Calculated properties

Q: What does r2SCAN give for SrVO2(PO4) (space group P21/c)?
A: The electron density of states mass is 10 m_e, the effective density of conduction states at 300 K is 8.1e+20 per cm³, the distance to the next conduction band is 0.00 eV, the hole mass is 4.9 m_e, the hole density of states mass is 4.7 m_e and the effective density of valence states at 300 K is 2.5e+20 per cm³.

Task: estimate the r2SCAN+rVV10 result for C₁₁H₆ClO₃P (space group P-1, triclinic).
Answer: electron density of states mass 8.8 m_e, effective density of conduction states at 300 K 6.5e+20 per cm³, distance to the next conduction band 0.01 eV, hole mass 11 m_e, hole density of states mass 9.3 m_e and effective density of valence states at 300 K 7.1e+20 per cm³